CdB<sub>2</sub>O<sub>4</sub> (space group I4/m, No. 87), at the lattice parameters of MgB<sub>2</sub>O<sub>4</sub> | HSE | theoretical direct gap E<sub>g</sub>,dir 5.557 eV | hole conductivity effective mass (directional harmonic mean) 1.373 m_e
Sr2PbSb2 (space group Cmc21) | HSEsol | theoretical direct gap E<sub>g</sub>,dir 0.893 eV